Calculations on the band of the O-H stretch of hydrogen-bonded OH bonded to Si (one mode per cell) at the reacting site after the step O-HfCl3* + tBuOH → O-HfCl2(OtBu)* + HCl (earlier: HfCl4 binds at O-H and loses Cl as HCl) on hydroxylated (101) face of α-cristobalite SiO2 with 4.9 OH nm⁻² present as single silanols (cell area 1.6 nm²) with DFT-PBEsol (remark: not checked against measurements; the product may have lower forms; rough, from few k-points) yield an IR intensity per cell summed over both in-plane directions of 1500 km/mol.